Calculated properties

crystal & space group & case & method & remark & result \\
\hline
diamond-cubic Ge & #227 & S–F defect pair (S_Ge–F_i), experimental lattice constants, q = +1 & r²SCAN & such values missed their lab check; one k-point can split like atoms by about 0.3 eV & initial-state ΔBE(Ge 2p) vs. defect-free crystal (single atom at r = 6.1 Å from defect center) 0.26 eV \\
outward N diffusion at IrAl(110) (Al/Ir termination) & - & N adlayer at 5.9 at./nm² (3 at./cell), only the most weakly held atom starting below the surface, from its energetically preferred site within a depth of 2.15 Å to its preferred surface site & BEEF-vdW + harmonic transition-state theory on rescaled rev-vdW-DF2 geometries and vibrations & not checked against measurements; the layer reconstructs the surface, and other reconstructions may be lower; a lower route may have been missed; the saddle leads to a state with another adatom moved & log₁₀[k(200 °C)/s⁻¹] 5.9; log₁₀[k(300 °C)/s⁻¹] 7.1; log₁₀[k(400 °C)/s⁻¹] 8.0 \\
bulk MnCl2 crystal & R-3m & etch reaction MnCl2(s) + 2 CH3OH(g) → Mn(OCH3)2(g) + 2 HCl(g) & rev-vdW-DF2//r²SCAN+rVV10 & only r2SCAN+rVV10 has a lab check's verdict & energy of the overall reaction per atom removed 3.42 eV \\
Ga-Zn-O in the amorphous phase (Ga:Zn at. ratio 1:1) & - & Ga atom (bonded to 4 O; 2.39 Å from the defect) at interstitial H (charge +1; as a hydroxyl; nearest metals Ga at 2.4 Å, Ga at 2.5 Å, Ga at 2.6 Å, Zn at 2.9 Å and Zn at 3.1 Å) & r²SCAN & not checked against measurements; a learned potential made the glass; includes a lasting rearrangement of the glass; without the cell's charged background, about 0.2 eV higher per unit of positive charge; with the core hole its sign may differ & Ga 1s XPS binding energy shift (initial-state approximation) referenced to the mean of all Ga sites in the defect-free film 0.07 eV; defect-induced initial-state shift in the Ga 1s binding energy of the same atom 0.01 eV \\
amorphous Si2N2O with NH2, OH and NH surface densities of 1.7, 3.4 and 3.4 nm⁻², respectively & - & etch step (*NH)(*O)SiF2 + HCl(g) → (*O)SiClF2···*NH2 (HCl adding across the Si-N back bond; once the site has reacted with 1 HF), Si site with initial bond lengths Si–F 1.58 and 1.60 Å, Si–O 1.62 Å, Si–N 1.68 Å, 1.18 nm² cell & rev-vdW-DF2//r²SCAN+rVV10 & not checked against measurements; a proton is already shared or passed in the adsorbed state; one patch of a glass that a learned potential made; one site of one small amorphous model; the surface is metastable, as it has a lower form & energy change on adsorption of the intact reactant (negative if bound) -0.89 eV \\
amorphous In2O3 & - & H atom (of a hydroxyl; nearest O at 0.978 and 1.97 Å; its O has In at 2.15 Å (which has 6 O), In at 2.20 Å (6 O), In at 2.29 Å (6 O)) at interstitial H (charge -1; as a hydroxyl; nearest metals In at 2.6 Å, In at 2.7 Å, In at 2.7 Å, In at 2.7 Å and In at 2.9 Å) & r²SCAN & such values missed their lab check, which had only other elements; a learned potential made the glass; it may ionize in a larger cell; metals trap two of the electrons, and in HSE06 such forms are almost never as stable as charge +1 & electric quadrupole coupling constant C_Q of the ²H nucleus 0.251 MHz; electric field gradient asymmetry parameter 0.08 \\
bare alpha-quartz SiO2(0001) capped by Si–O–Si bridges & - & one impact of a neutral 50 eV Ar atom, normal incidence, impact line 1.66 Å from a top O atom and 1.59 Å from another O atom 0.2 Å below the top, slab at 0 K & r²SCAN molecular dynamics & the total energy wasn't well conserved; one trajectory, not a mean & maximum Si recoil energy in the slab 3.00 eV; maximum O recoil energy in the slab 11.71 eV \\
In adatom on Ta(110) & - & - & transition-state theory on r²SCAN+rVV10 & this method missed its lab check on barriers; only a scale, as the barrier is under 3 kT & adatom hop rate per path along the easy diffusion direction at 400 °C 1.6e+11 s⁻¹ \\